First-principles data

When Pd on Mg's site in MgO [Fm-3m] (in its lowest form at each charge) is calculated with HSE06 (remark: the supercell may bias an open shell's anisotropy; not checked against measurements), the lowest eigenvalue of the elastic dipole tensor in charge state -1, with the Fermi level at the VBM (positive for lattice expansion) is 8.2 eV, the P2 (principal elastic dipole components ordered P1 ≤ P2 ≤ P3, positive = expansive), q = -1, EF = E_VBM is 8.2 eV and the largest principal elastic dipole component, q = -1, Fermi level referenced to and set at the VBM (positive sign for lattice dilation) is 16.2 eV.
We ran r2SCAN-D4/SMD//B3LYP-D4 on the aqueous reaction with reactants CH₃C(O)OOH and GeH(SiH₃)₃ and products CH₃COOH and Ge(OH)(SiH₃)₃ (1 molar in pure water, molecules treated as undissociated, explicit solvent omitted) (remark: checked against only a few measurements) and found that its change in Gibbs energy on reaction at 25 °C is -330.9 kJ mol⁻¹.
When the dissociative attachment process e + Mg(SiH₃)Cl → Cl + Mg(SiH₃)⁻ in the gas phase is calculated with B2GP-PLYP-D3(BJ)//ωB97X-D3(BJ) (remark: not checked against measurements), the Eth (thermochemical, 0 K) is 3.63 eV.
When monoclinic (P21/c) ZrO2 with Y on 3.12% of the cation sites and Nb on 3.12% of the cation sites (stress-free, one quasi-random Zr30YNbO64 cell) is calculated with r²SCAN (remark: not checked against measurements), the shortest lattice parameter of the pseudocubic cell is 5.156 angstrom, the intermediate axis length of the pseudocubic unit cell is 5.228 angstrom and the pseudocubic long-axis length is 5.333 angstrom.
We ran DD-RSH-CAM on a substitutional Zr impurity at the W site in 2H-WSe₂ [P6₃/mmc, hexagonal] and found that its lower end of the stable charge-state range is -2 e.
When randomly placed interstitial N atoms in Cu [Fm-3m] (2.9 per 100 lattice sites) is calculated with GGA-PBEsol, the RMS atomic displacement from lattice sites is 0.06 angstrom, the largest principal strain against the perfect crystal at equal volume (in any cell, uncertain by up to 2 points) is 0.3 % and the mean number of copper neighbours around an interstitial is 6.
We ran RPBE on Cu2 Ge1 Li1 [Fm3̄m, cubic] (remark: not checked against measurements) and found that its λe-ph is 0.399, its electron–phonon transport coupling parameter is 0.395 and its Allen-Dynes logarithmic average phonon frequency is 11.3 meV.
When aluminum- and yttrium-doped Pca2_1 Hf₀.₅Zr₀.₅O₂ with the two dopants on 6.25% and 6.25% of the cation sites respectively and 3.12% of the O sites vacant for charge compensation (σ = 0, single SQS configuration, Hf₁₄Zr₁₄Al₂Y₂O₆₂) is calculated with r2SCAN+rVV10, the mean static relative permittivity at constant strain is 26.2, the static relative permittivity εr along the long axis a at constant strain is 20.4, the static dielectric constant along b at fixed strain is 26.0 and the clamped static relative permittivity along the polar axis c is 32.3.
When Cu interstitial in a-Ta₃N₅ (lowest-energy site per supercell, averaged over supercells) is calculated with PBEsol on r2SCAN geometries (remark: not checked against measurements; a learned potential made the glass), the (2+/+) thermodynamic transition level above the valence band edge is 0.19 eV.
We ran ωB97M-V/C-PCM//B3LYP-D4 on the aqueous cleavage of the Si-Si bond of Si(OH)3-SiH2OH (a cluster model of silicon) by HF (3 further explicit waters, etchant at 1 mol/L, associative path) (remark: this method missed its lab check) and found that its free energy of the product complex with respect to the isolated reactants at 25 °C is -135.5 kJ mol⁻¹.
When a surface O atom (bonded to H and Si, and to Al of the adsorbate; donating an H bond to O; level with the adsorbate-free surface's top heavy atom) beside the adsorbed product of the step O-AlMe(OiPr)* + O3 → O-Al(OiPr)(CH2-OOOH)* (earlier: AlMe2(OiPr) monomer binds at O-H and loses Me as CH4) on α-cristobalite SiO₂(101) with 4.9 Q³ silanols/nm² (surface coverage 0.61 nm⁻²) is calculated with r2SCAN on r2SCAN+rVV10 geometries (remark: the product may have lower forms), the net Bader charge of the oxygen atom in the ground state is -1.55 e and the Bader charge on core-ionised O, counting the hole's positive charge is -0.90 e.
We ran HSE06 ΔSCF on r2SCAN geometries on an O atom (neighbours Zn at 1.95 Å (which has 4 O), Zn at 2.13 Å (4 O), In at 2.18 Å (5 O), In at 2.30 Å (6 O); 2.21 Å from the defect) at an O vacancy (charge +2; the missing O was bonded to 1 In and 4 Zn; nearest metals Zn at 2.0 Å, Zn at 2.0 Å, In at 2.3 Å, Zn at 2.8 Å and Zn at 2.9 Å) in amorphous ternary oxide containing indium and zinc in a mole ratio of 1 to 3 (remark: not checked against measurements; a learned potential made the glass; without the cell's charged background, about 0.2 eV higher per unit of positive charge) and found that its ΔEB(O 1s) with respect to the pristine-film O average is 0.25 eV.
We ran rev-vdW-DF2 on SiF₃CH₃ on W(110) (remark: this method missed its lab check) and found that its chemisorption or physisorption energy (negative if bound) is -0.30 eV and its ΔE_form (ref. CH₄(g), SiH₄(g), HF(g), H₂(g)) is -4.17 eV.
When the initial uptake of bis(2,4-dimethylpentadienyl)ruthenium after the inhibitor (dimethylamino)trimethylsilane (100 Pa; a layer with a one-molecule gap in each cell wherever it stays) on bare Ru(0001) vs. amorphous Si₃N₄ (4.3 nm⁻² NH₂, 4.3 nm⁻² NH) (p_precursor = 10 Pa) is calculated with transition-state theory on rev-vdW-DF2//r2SCAN+rVV10 (no better than guessing on published processes) (remark: this method missed its lab check on sticking probabilities; first steps on ideal surfaces, not a film's selectivity; one patch of a glass that a learned potential made; the slab has a lower form; this approach missed its lab check on selectivity; uptake on Ru(0001) may be too high), the log10 of the ratio of the uptake rate on Ru(0001) to that on Si₃N₄ at 150 °C is 13.0, the log10 of the ratio of the uptake rate on Ru(0001) to that on Si₃N₄ at 250 °C is 10.3 and the log10 of the ratio of the uptake rate on Ru(0001) to that on Si₃N₄ at 350 °C is 9.2.
When interstitial H near the GeO₂/Ge(001) interface (distance to interface 1 = 1.7 Å, in a-GeO₂, CN(O) = 1 at q = +1, CN(H) = 1 at q = -1) is calculated with HSE06 (remark: one site in one model; its rebonding leaves an atom further out short of a bond; the defect moves or rebonds away from this site; its depth differs with its charge), the total spin magnetisation in charge state -1 is 0.00 μ_B, the d(H–H), shortest bond of the H atom, q = -1 is 0.744 angstrom and the partial charge of the hydrogen atom from intrinsic atomic orbitals, charge state -1 is -0.02 e.
When a substitutional Ga impurity at the Si site in 4H-SiC (4H, hexagonal Si site, charge state -1) is calculated with r2SCAN + T-matrix (remark: not checked against measurements; the defect's scattering is probably a little low; a weak resonance can come from the cell's size), the resonance frequency for phonon scattering is 5.8 THz.
When the dissociation of adsorbed CH₂CCHCC into adsorbed CHCCHCC and H on the Al/Ni-terminated NiAl(110) surface is calculated with RPBE//rev-vdW-DF2 (remark: not checked against measurements), the energy of reaction with all species adsorbed separately is 0.68 eV.
In experiments on Al3Nb (I4/mmm), a = 3.841, c = 8.641 Å. When D022 Al₃Nb (D0_22 structure) is calculated with r²SCAN, the cell parameter a is 3.8345 angstrom and the lattice constant c is 8.5786 angstrom.
We ran r²SCAN on a-InGaZnO₄ with interstitial O (site hosting a peroxide anion at net defect charge 0, cation–O distances 1.91 Å (Ga) and 2.63 Å (In) for one atom, 2.17 and 2.24 Å (both In) for the other, electron chemical potential at the CBM, ½O₂ reference state) (remark: a learned potential made the glass; not checked against measurements, and a related check on crystals missed; a single hole may be bound too weakly; one site in one model; includes a lasting rearrangement of the glass; a lower form of another sort isn't counted) and found that its formation energy in charge state -1 is 0.10 eV.
When a Cl atom (in Cl3Hf; bonded to Hf; one of 3 alike) of the adsorbed product of the step S-H* + HfCl4 → S-HfCl3* + HCl on zinc-blende ZnS(110), with one H2S for each top Zn, a third of them split into SH and H (coverage 0.82 per nm²) is calculated with PBEsol ΔSCF on r2SCAN+rVV10 geometries (remark: not checked against measurements; the surface is metastable, as it has a lower form; the product may have lower forms), the Cl 2p3/2 binding energy shift relative to Cl bonded to Hf in gas-phase HfCl₄ is -2.73 eV.
When the band of the bend of SiH bonded to three Si (2 modes per cell) at the reacting site before the step Si-H* + BCl3 → Si-BCl2* + HCl on Si(100)-(2×1), with one H on each dimer atom (1.2 nm² cell) is calculated with r2SCAN+rVV10 (remark: not checked against measurements; this method's intensities are noisy on Si and Ge, and weak ones by twofold or more), the IR band intensity per simulation cell (electric field along the surface normal) is 0.9 km/mol.
When InAs:C (F-43m, N_C = 2.8×10²⁰ cm⁻³, 1.56% of As sites) (periodic impurity array (q = 0), undoped r2SCAN+rVV10 latt. params., w/o SOC) is calculated with LAK on r2SCAN geometries (remark: not checked against measurements), the rigid-band EV − EF of the undoped host at the same hole density is 0.111 eV and the DOS(EF) of the pristine host under equivalent rigid-band hole doping is 3.8e+21 per eV per cm³.
We ran transition-state theory on r2SCAN+rVV10 on the reaction C3H9OSi* + H* → C3H10OSi at a full inhibitor layer of (dimethylamino)trimethylsilane (bound by SiMe3(NMe2) + H* → SiC3H9* + C2H7N; 3.0 per nm²) on hydroxylated (1̄11) surface of monoclinic ZrO₂, with 4.5 bridging OH groups per nm² (1.33 nm² surface unit cell) (remark: this method missed its lab check on layers' densities and losses) and found that its Arrhenius activation energy in the forward direction at 250 °C is 0.50 eV, its log10 A_fwd (pre-exponential in s⁻¹, T = 250 °C) is 12.2, its 250 °C rate constant in the forward direction, as log10(k/s⁻¹) is 7.3, its Arrhenius-form activation energy for release of the gaseous product from the surface at 250 °C is 1.34 eV, its log10 of the pre-exponential of the product desorption step in s⁻¹ at 250 °C is 19.1 and its 250 °C desorption rate constant of the gaseous product, as log10(k/s⁻¹) is 6.2.
We ran transition-state theory on r2SCAN+rVV10 on the reaction Hf-O + H2 → Hf-H + H-O of one molecule with one Hf-O bond in amorphous phase of HfO₂ (attack on Hf bonded to 6 O, cleaving one 1.91 Å bond to O that bridges 2 Hf at 140°, site chosen for low product energy) (remark: not checked against measurements; a learned potential made the glass; other bonds change too; the search is unsure in glasses with a metal; the attacked bond doesn't fully break; no tunnelling or back reaction) and found that its log₁₀ k_eff (effective rate per bond in s⁻¹, equilibrium with 1 bar gas, 400 °C) is -6.9 and its log₁₀ k_eff (effective rate per bond in s⁻¹, equilibrium with 1 bar gas, 900 °C) is -1.3.
We ran B3LYP-D4/C-PCM with no outer waters on the neutral complex [Zn(S₂O₃)(H₂O)₅] in water (octahedral, singlet, ligand bound by 1 S; ligand, in any protonation state: thiosulfate) and found that its highest normal-mode frequency (harmonic) is 3831 cm^-1.
When Al(C2H5)2Cp adsorbed on Al-terminated γ-TiAl(110) is calculated with detailed balance with unit sticking on r2SCAN+rVV10//rev-vdW-DF2 (remark: the same calculation in rev-vdW-DF2 missed its lab check on binding energies; some starts fell apart, so it may be short-lived; the slab's lower magnetic state isn't used), the log10(kd/s⁻¹) for desorption at 200 °C is 5.8, the log10(kd/s⁻¹) for desorption at 300 °C is 8.1 and the log10(kd/s⁻¹) for desorption at 400 °C is 9.7.
When H2O adsorbed on a full inhibitor layer of butylphosphonic acid (bound by BuPO3H2 + OH* → PC4H10O3* + H2O; 5.6 per nm²) on Cu2O(100) with 5.6 bridging OH per nm² (a model of copper's native oxide) (1.43 nm² cell, gas at 10 Pa) is calculated with transition-state theory on HSE06-D3(BJ)//r2SCAN+rVV10 (remark: r2SCAN+rVV10 missed its lab check on layers' densities and losses), the log10 of the equilibrium fractional coverage of the molecular (non-dissociated) precursor state at 250 °C, ignoring its reactions is -8.6.
We ran LAK + Landauer transport on the fcc Cu(111) / fcc Rh(111) interface (listed from the bottom up, coherent, strained by up to 3.1%, close-packed rows parallel) (remark: the same calculation in r2SCAN missed its lab check; an idealized interface) and found that its resistance–area product (RA) is 0.385 fΩ m², its 1 − T̄ for electrons incident from the lower Cu (T̄ = mean transmission probability) is 14.3 %, its average probability that an electron coming from the upper Rh is reflected is 58.8 % and its Landauer conductance per unit cross-sectional area is 0.9503 ×10¹⁵ S/m².
When F-covered Mo(110) at a coverage of 3.6 F atoms/nm², starting from the clean surface (surface unit cell of 0.84 nm²) is calculated with rev-vdW-DF2//r2SCAN+rVV10 (remark: r2SCAN+rVV10 missed its lab check on level shifts), the Φ is 4.81 eV and the work function change upon surface modification is 0.03 eV.
When atomic H adsorbed on amorphous Si2N2O with 1.7 NH2, 3.4 OH and 3.4 NH per nm² (coverage 0.85 per nm²) is calculated with ωB97M-V//r2SCAN+rVV10 (remark: not checked against measurements; one small patch, and a learned potential made the glass; the surface is metastable, as it has a lower form), the E_slab+ads − E_slab − E_ads,free is 0.01 eV and the adsorption energy relative to ½ H₂ is 2.36 eV.
When wurtzite Al₀.₆₇Sc₀.₃₃N alloyed with Zn and Hf at 4.17% and 4.17% of the cation sites, respectively (σ = 0, single SQS configuration, Al₂₈Sc₁₆Hf₂Zn₂N₄₈) is calculated with HSE06, the static relative permittivity εr normal to c at constant strain is 9.53 and the clamped static relative permittivity along the c axis is 13.66.
We ran r2SCAN + T-matrix and Boltzmann transport on Zr at a substitutional site in cubic diamond (C) (neutral, defect concentration 1 × 10²⁰ cm⁻³) (remark: this method missed its lab check) and found that its average phonon-defect scattering rate at 4 THz due to force-constant changes only is 0.52 ns⁻¹, its average phonon-defect scattering rate at 6 THz due to force-constant changes only is 2.8 ns⁻¹, its average phonon-defect scattering rate at 8 THz due to force-constant changes only is 11 ns⁻¹, its average phonon-defect scattering rate at 12 THz due to force-constant changes only is 190 ns⁻¹, its average phonon-defect scattering rate at 16 THz due to force-constant changes only is 190 ns⁻¹ and its average phonon-defect scattering rate at 24 THz due to force-constant changes only is 140 ns⁻¹.